DFT results

When interstitial O atom in the vicinity of the a-HfO₂/a-In₂O₃ interface (at a depth of 3.4 Å in amorphous HfO₂ from interface 2, bonded to 3 Hf + 1 O for q = 0 and to 3 Hf for q = -2) is calculated with HSE (remark: one site in one model; one charge is only metastable; this method missed its lab check), the transition level above valence band of amorphous In2O3 (0/-1) is 2.63 eV, the transition level below conduction band of amorphous In2O3 (0/-1) is -0.60 eV, the transition level above valence band of amorphous HfO2 (0/-1) is 2.66 eV and the transition level below conduction band of amorphous HfO2 (0/-1) is 2.90 eV.